{"formula": "Ag2O3S", "sg": "P2_1/c, monoclinic", "case": "small electron polaron", "xc": "r2SCAN", "remark": "the carrier may be free", "trapping energy [eV]": 0.56, "trap level below the conduction band edge [eV]": 1.38, "energy cost of the lattice distortion [eV]": 0.82, "barrier height for site-to-site hopping [eV]": 0.56}
{"formula": "Pb2NbO2(SeO3)2Cl", "sg": "P21", "case": "self-trapped hole", "xc": "r2SCAN", "trapping energy [eV]": 0.62, "trap level above the valence band edge [eV]": 1.69, "energy cost of the lattice distortion [eV]": 1.07}
{"formula": "Ba2CaBi2", "sg": "Cmc21", "case": "self-trapped hole", "xc": "r2SCAN+rVV10", "remark": "no self-trapped carrier was found", "trapping energy [eV]": 0.00}
{"formula": "cubic perovskite CaCsF3", "case": "small electron polaron", "xc": "r2SCAN", "trapping energy [eV]": 0.23, "trap level below the conduction band edge [eV]": 2.21, "energy cost of the lattice distortion [eV]": 1.98}
{"formula": "2H-GaP", "case": "self-trapped hole (STH)", "xc": "r2SCAN", "remark": "no self-trapped carrier was found", "trapping energy [eV]": 0.00}
{"formula": "NaP2RbZn2", "sg": "P-3m1, trigonal", "case": "small electron polaron", "xc": "r2SCAN", "remark": "no self-trapped carrier was found", "trapping energy [eV]": 0.00}
{"formula": "O4VY", "sg": "Cmcm, orthorhombic", "case": "self-trapped hole (STH)", "xc": "r2SCAN", "trapping energy [eV]": 0.57, "trap level above the valence band edge [eV]": 1.63, "energy cost of the lattice distortion [eV]": 1.06, "barrier height for site-to-site hopping [eV]": 0.05}
{"formula": "Mo3O12Y2", "sg": "Pba2, orthorhombic", "case": "small electron polaron", "xc": "r2SCAN", "trapping energy [eV]": 0.75, "trap level below the conduction band edge [eV]": 1.87, "energy cost of the lattice distortion [eV]": 1.12, "barrier height for site-to-site hopping [eV]": 0.40}